Computed values

Q: What does DFT (PBEsol) give for tetragonal ordered Sr₀.₅Ca₀.₅TiO₃ (P4/mmm)?
A: The K0 is 188 GPa.

Q: What does SevenNet-l3i5 (machine-learned potential) give for Mg3SnO (Pm-3m)?
A: The K0 is 87 GPa.

Q: What does DFT (PBE) give for PdMg (P4/mmm)?
A: The K0 is 92 GPa.

Task: estimate the MACE-MPA-0 (machine-learned potential) result for hexagonal VTa₂N₃ (P-6).
Answer: K0 243 GPa

Task: estimate the DFT (PBE) result for cubic perovskite NbCaO₃ (Pm-3m).
Answer: K0 180 GPa

Q: What does EAM (force field) give for Cu5Pt3Ni2 (P2/m) (remark: doubtful: it relaxed to a cell whose proportions differ from the given one's by over 8%)?
A: The K0 is 172 GPa.

Q: What does DFT (PBE) give for monoclinic ordered Cd₀.₅Zn₀.₅S₀.₇₅Se₀.₂₅ (Pm)?
A: The K0 is 56 GPa.

Task: estimate the PET-OMat-S (machine-learned potential) result for trigonal PdPtFe (P3m1) (remark: not the ground state).
Answer: K0 166 GPa

Task: estimate the MACE-MPA-0 (machine-learned potential) result for monoclinic ordered PtIrGe₀.₅Si₁.₅ (Pm).
Answer: K0 203 GPa

Task: estimate the DFT (r2SCAN) result for tetragonal Zn₂HfGe (P4/mmm).
Answer: K0 115 GPa

Task: estimate the DFT (PBEsol) result for tetragonal Ni₂ThSi₂ (I4/mmm).
Answer: K0 165 GPa

Task: estimate the MACE-MPA-0 (machine-learned potential) result for rhombohedral Sn₃NbS₈ (R-3m).
Answer: K0 40 GPa

Task: estimate the PET-OMAD-S (machine-learned potential) result for Nb3AsP2 (C2).
Answer: K0 170 GPa

Task: estimate the vdW-DF-cx result for L12-ordered PtFe₃.
Answer: K0 174 GPa

Q: What does MACE-MPA-0 (machine-learned potential) give for rock-salt cadmium(II) telluride (Fm-3m)?
A: The K0 is 44 GPa.
In the lab, it shows a bulk modulus of 68.7 GPa (6-coordinate, high-pressure phase).

Q: What does PET-OMat-S (machine-learned potential) give for monoclinic SnInNi (Cm)?
A: The K0 is 79 GPa.

Q: What does PBE+D3 give for zinc-blende gallium monophosphide?
A: The K0 is 79 GPa.
Experimentally, it has a bulk modulus of 87.4 GPa (zincblende, EXAFS).

Task: estimate the DFT (r2SCAN) result for cubic SnPtMgLi (F-43m).
Answer: K0 96 GPa

Task: estimate the PET-OMat-S (machine-learned potential) result for monoclinic Ge₆SSe₃Te₂ (C2/m).
Answer: K0 28 GPa

Task: estimate the PET-OMat-S (machine-learned potential) result for rock-salt copper monoxide.
Answer: K0 169 GPa

Q: What does MACE-MPA-0 (machine-learned potential) give for tetragonal PbHfSr₂O₆ (P4/mmm)?
A: The K0 is 137 GPa.

Q: What does SevenNet-l3i5 (machine-learned potential) give for ZnTa2O6 (P42/mnm)?
A: The K0 is 183 GPa.

Task: estimate the MACE-MPA-0 (machine-learned potential) result for orthorhombic PdLiSi₂ (Cmcm) (remark: doubtful: it relaxed to a cell whose proportions differ from the given one's by over 8%).
Answer: K0 78 GPa

Task: estimate the DFT (PBE) result for tetragonal ordered Sn₀.₅Ge₀.₅O₂ (I-4m2).
Answer: K0 154 GPa

Q: What does CHGNet 0.3.0 (machine-learned potential) give for monoclinic Co₂CdO₃ (Cm)?
A: The K0 is 90 GPa.

Task: estimate the DFT (LDA) result for rhombohedral PtTlCsCl₃Br₃ (R3m).
Answer: K0 24 GPa

Task: estimate the DFT (PBE) result for trigonal In₂GaAsSb₂ (P3m1).
Answer: K0 42 GPa

Q: What does PET-OMAD-S (machine-learned potential) give for trigonal Ga₂InPAs₂ (P3m1)?
A: The K0 is 63 GPa.

Task: estimate the MACE-MPA-0 (machine-learned potential) result for Sn4SSe3 (Pmmm).
Answer: K0 50 GPa

Task: estimate the MACE-MPA-0 (machine-learned potential) result for tetragonal Al₃PAs₂ (I-4m2).
Answer: K0 88 GPa

Task: estimate the PET-MAD-S 1.6 (machine-learned potential) result for orthorhombic ordered Ge₁.₅Sn₁.₅N₄ (Imm2).
Answer: K0 201 GPa

Task: estimate the PET-OMat-S (machine-learned potential) result for VMo3N4 (P-3m1).
Answer: K0 349 GPa